Within r²SCAN+rVV10, Ca1 Cs2 S4 Sn2 (No. 12) is found to have a Sn–S nearest-neighbor distance of 2.51 Å, a Ca–S nearest-neighbor distance of 2.83 Å and a Cs–S nearest-neighbor distance of 3.46 Å.
MgGaSn2 (Cmmm) was studied in DFT (r2SCAN), where its reflectance dip wavelength equals 470 nm and its dip reflectance equals 80 %.